Computed values

rev-vdW-DF2 predicts that atomic N on the Al-terminated θ-CuAl2(001) surface (least strongly bound atom of the N adlayer (5.5 nm⁻², 4 per cell), lowest-energy site, other adatoms remaining on the surface) has a N z-coordinate relative to the top atoms of the clean slab (positive towards vacuum) of 1.05 Å, a minimum N–Al interatomic distance of 1.85 Å, a minimum separation between this N and the remaining N adatoms of 3.50 Å and a partial charge on N from Bader analysis of -2.23 e.
PBEsol + dilute-defect thermodynamics predicts that a zirconium-on-silicon antisite (Zr_Si) in tetragonal dizirconium silicide (Zr2Si) (#140) (remark: not checked against measurements) has an apparent defect formation energy at 300 °C, stoichiometric composition of 3.05 eV, an Arrhenius formation energy at 300 °C in Si-rich material (0.2 at.% excess Si) of 5.49 eV and an Arrhenius formation energy at 300 °C in Zr-rich material (0.2 at.% excess Zr) of 0.00 eV.
PBEsol ΔSCF on r2SCAN+rVV10 geometries predicts that an I atom (in HISi; bonded to Si, and to Ir of the surface) of reacted SiH2I2 (split into HISi (on Ir and O), OH (with O from the slab, with no bond to the surface) and I (on Ir)) on Ir(111) surface with a 1/4 ML (2×2) oxygen overlayer in fcc hollow sites (at a coverage of 0.98/nm²) (remark: its lab check passed, but had no case like this; other products may be lower) has an E_B(I 3d5/2) (E_F = 0, calibrated to one experimental line) of 619.44 eV.
ωB97M-V//ωB97X-D3(BJ) gives dissociative electron capture by gaseous ReO(NH2) to give Re(NH2) + O⁻ (remark: not checked against measurements) a reaction threshold energy from thermochemistry at 0 K of 5.14 eV.
r2SCAN ΔSCF gives a metal with a share of the trapped electrons at an O vacancy holding one H (charge -1; with two electrons trapped on metals) in a-Ga-Zn-O (cation ratio Ga:Zn = 1:5) (remark: not checked against measurements; a learned potential made the glass; without the cell's charged background, about 0.2 eV higher per unit of positive charge; some sites may ionize in a larger cell; most sites are probably less stable than at charge +1) a Zn 2p binding energy minus its mean value in the defect-free film (averaged over 9 Zn sites) of 0.01 eV, a minimum Zn 2p core-level binding-energy shift over 9 Zn sites (relative to the Zn mean in the defect-free film) of -0.49 eV and a Zn 2p core-level shift (CLS) from the mean Zn 2p BE of the defect-free film, maximum across the 9 sites that are Zn of 0.61 eV.
ωB97X-D3(BJ) predicts that the transition structure of the gas-phase MoCl5 + Si(OH)(NH2)3 → Mo(OSi(NH2)3)Cl4 + HCl reaction (doublet path; second reactant: a molecular model of a silanol on nitride; surface modeled: silicon nitride) has a distance between the H and Cl atoms of the bond being made of 1.49 Å and a Mayer bond order between the bond-forming H and Cl atoms of 0.58.
DFT (r2SCAN) predicts that an O atom (bonded to 1 In and 3 Zn; 3.37 Å from the defect) at an O vacancy (charge 0; the missing O was bonded to 4 In; nearest metals In at 1.7 Å, In at 1.8 Å, In at 2.5 Å, Zn at 2.9 Å and In at 2.9 Å) in amorphous In-Zn oxide (In:Zn = 1:2) (remark: not checked against measurements; a learned potential made the glass; includes a lasting rearrangement of the glass; with the core hole its sign may differ) has an O 1s binding energy shift in the initial-state approximation, relative to the O mean in the pristine film of -0.36 eV and a change in the atom's initial-state O 1s binding energy on introducing the defect of -0.03 eV.
r2SCAN+rVV10//rev-vdW-DF2 predicts that the reaction 25/8 IrSi(s) + IrCl(CO)3(g) → 11/8 Ir3Si(s) + 3/2 SiO2(s) + 3 C(s) + 1/4 SiCl4(g) (remark: this method missed its lab check, putting depositions too far uphill) has an electronic energy change of the reaction, ΔE of -8.45 eV, a reaction free energy at 200 °C with each gas at 1 bar of -7.01 eV, a reaction free energy at 300 °C with each gas at 1 bar of -6.74 eV and a reaction free energy at 400 °C with each gas at 1 bar of -6.45 eV.
r2SCAN + a Boltzmann size-effect model gives orthorhombic RuSb (#62) ((101) single crystal, transport along [010], fully diffuse surface scattering (p = 0)) (remark: not checked against measurements; its bulk resistivity comes from a calculation that missed its lab check) a thin-film resistivity at 295 K and 5 nm thickness of 41.2 μΩ-cm, a thin-film resistivity at 295 K and 10 nm thickness of 38.3 μΩ-cm and a thin-film resistivity at 295 K and 20 nm thickness of 36.9 μΩ-cm.
r2SCAN+rVV10//PBE0-D3(BJ) predicts that the gas-phase reaction Ni(CH2CHCH2)Cp → Ni(CH2CHCH2) + Cp (remark: not checked against measurements) has a reaction enthalpy at 298 K of 415.2 kJ mol⁻¹.
ωB97M-V/SMD//B3LYP-D4 with 12 explicit outer waters and a learned potential's vibrations predicts that the aqueous conversion of [Zn(C3H4N2)(OH)(H2O)3]⁺ (trigonal bipyramidal, singlet, ligand bound by 1 ring N, protonated at ring N) to [Zn(C3H4N2)(OH)(H2O)2]⁺ (tetrahedral, singlet, ligand bound by 1 ring N, protonated at ring N) (balanced by liquid water; ligand, in any protonation state: imidazole) (remark: not checked against measurements; unsure by about 10 kJ/mol) has a change in standard Gibbs free energy at 25 °C of 4.0 kJ mol⁻¹.
r2SCAN+rVV10 gives AlN:B (layered hexagonal, planarity enforced, 25% of cation sites, adjacent (0001) planes filled sequentially) (relaxed lattice, Al36B12N48 simulation cell) an average QTAIM atomic charge of B of 2.21 e, an average QTAIM atomic charge of Al of 2.52 e and an average QTAIM atomic charge of N of -2.44 e.
LAK gives substitutional Al_Zr in a TiN(111)/o-Hf0.5Zr0.5O2/TiN(111) stack (2.8 Å from the electrode's outer plane at interface 1, at a site bonded to 6 O, 6.3×10¹³ per cm²) (remark: one site in one model; far spins add noise; not checked against measurements) an E_f at the electrode Fermi level, relative to fcc Al and hcp Zr of 1.02 eV.
HSE06-D3(BJ)//r2SCAN+rVV10 gives the reaction SiH2Cl* → SiH2* + Cl* (decomposition of an adsorbed fragment; the group's Cl moves to a surface Ge atom that is three or more bonds from its site, and its Si atom bonds to a surface Ge atom that is two bonds from its site) at the two atoms of one dimer (Ge-SiH2Cl and Sn-Cl) on clean Ge(001)-(2×1) apart from the reaction site (A = 2.56 nm² per surface cell) (remark: not checked against measurements; a state with two lone dangling bonds may have a lower, spin-polarized form; other bonds change too) a reaction energy (ΔE_rxn) of 0.63 eV.
r2SCAN-D4//ωB97X-D3(BJ) gives gaseous Mo(CO)(PMe3) (name: carbonyl(trimethylphosphine)molybdenum) (remark: the singlet is spin-contaminated, so the true gap is probably about twice this) an electronic energy of the singlet state with respect to the triplet state of 0.19 eV.
B2GP-PLYP-D3(BJ)//ωB97X-D3(BJ) predicts that electron-impact cracking of RuFCl3 gas to RuFCl2⁺ + Cl + 2e⁻ (remark: not checked against measurements; a ground state's spin is unsure) has a reaction threshold energy from thermochemistry at 0 K of 12.10 eV.
DFT (PBEsol) predicts that boron-doped wurtzite Al0.75Sc0.25N (8.33% of cation sites) ((0001) thin film under -3% biaxial strain, one quasirandom Al32Sc12B4N48 supercell, monodomain state) (remark: not checked against measurements) has an e33 piezoelectric coefficient of 1.60 C m⁻², an e31 piezoelectric coefficient of -0.63 C m⁻², an e15 piezoelectric coefficient of -0.54 C m⁻² and an effective piezoelectric stress coefficient e31,f of a clamped film of -1.31 C m⁻².
a collision-limit estimate on PBE0-D3(BJ) predicts that the gas-phase reaction Ru(acnac)2 → Ru(acnac) + acnac (acnac: 4-methylamino-3-penten-2-onato) (remark: not checked against measurements) has an upper limit of log10 k∞ (k∞ in s⁻¹) at 200 °C of -26.2, an upper limit of log10 k∞ (k∞ in s⁻¹) at 300 °C of -17.8 and an upper limit of log10 k∞ (k∞ in s⁻¹) at 400 °C of -12.0.
RPBE + harmonic transition-state theory on rescaled r2SCAN geometries and vibrations predicts that sulfur interstitial migration in cubic ruthenium monosilicide (RuSi) (#221) (p(H2S) = p(H2) = 1 bar, assuming a dilute solution and no compound formation) (remark: not checked against measurements; the small cell strains the interstitial, raising its energy; the small cell strains the saddle, raising its energy) has a log10 P (permeability in atoms/m/s, T = 100 °C) of -82.0, a log10 P (permeability in atoms/m/s, T = 400 °C) of -36.6 and a log10 P (permeability in atoms/m/s, T = 800 °C) of -15.5.
hybrid DFT (HSE06) predicts that interstitial H next to interstitial H in HfO2 (Pca21) (in its lowest form at each charge) (remark: not checked against measurements) has a P_min (q = -2, E_F at VBM), lowest principal value of the elastic dipole tensor P_ij (P > 0 for expansion) of -1.0 eV, an intermediate principal double-force moment of the defect (elastic dipole, positive = expansive), charge -2, Fermi level at the top of the valence band of 10.4 eV and an elastic dipole tensor, max. principal value (q = -2, E_F at VBM, > 0 for expansion) of 18.9 eV.
DFT (r2SCAN) predicts that tetragonal (P42/nmc) ZrO2 with Ce on 12.5% of the cation sites, with the dopants filling adjacent cation planes in turn, normal to the polar phase's c axis (stress-free, Zr28Ce4O64 cell) has a min(a_pc, b_pc, c_pc) of 5.138 Å, a b_pc (a_pc ≤ b_pc ≤ c_pc) of 5.143 Å and a largest pseudocubic lattice parameter of 5.261 Å.
DFT (PBEsol) predicts that a zinc adatom on molybdenum (110) (remark: the same calculation in r2SCAN+rVV10 missed its lab check on metal adatoms) has an adsorption energy relative to the free atom (negative = bound) of -1.814 eV.
r2SCAN+rVV10 on rev-vdW-DF2 geometries predicts that an ordered monolayer of the phosphonic acid C4H11O3P (R-PO(OH)2 → RPO3H* + ½ H2, R = butyl) on bare Cu(100) substrate (coverage 5.26 molecules nm⁻², 2 per surface cell) (remark: this kind of calculation missed its lab check; such changes were mostly too negative; a proton has passed between the heads, so the equation gives their average form) has a work function shift relative to the uncoated surface of -0.90 eV.
LAK on r2SCAN geometries predicts that F-43m InP with [Se_P] = 1.2×10²¹ cm⁻³ (6.25% of P sites) (periodically arranged neutral impurities, cell dimensions from r2SCAN+rVV10 for the undoped crystal, no spin-orbit interaction) (remark: the same calculation in HSE06 missed its lab check) has a BM shift (undoped host, RBA, same electron density n) of 1.008 eV, a m*_opt (undoped host, rigid bands, same electron concentration) of 0.326 m_0 and a bare plasma frequency ω_p of the pristine host under rigid-band n-type doping to the same carrier density of 2.28 eV.